First-principles data

Formula	Symmetry	Theory	Remark	Enthalpy of formation [eV/atom]
AgLi2H3	C2/m	PBE	-	-0.16
MnNi	P-6m2	PBEsol	not the ground state; doubtful	0.05
Ta2LuLaO8	C2	RPBE	doubtful: it includes the strain energy of another functional's geometry	-2.99
Ba2YInTe5	Cmc21	r2SCAN	-	-1.58